r2SCAN on r2SCAN+rVV10 geometries predicts that one Kr atom in SiO₂ glass (single-cell bottleneck in a ring containing 9 silicon and 9 oxygen atoms, center-to-nearest-atom distance 2.18 Å in the pristine glass, closest approach 2.70 Å between Kr and O) (remark: not checked against measurements; a learned potential made the glass) has an activation energy for permeation, from the gas phase to the top of the easiest path through the glass of 1.92 eV and a diffusion activation energy E_D (maximum along the most favourable pathway through the glass, measured from the most stable site) of 2.04 eV.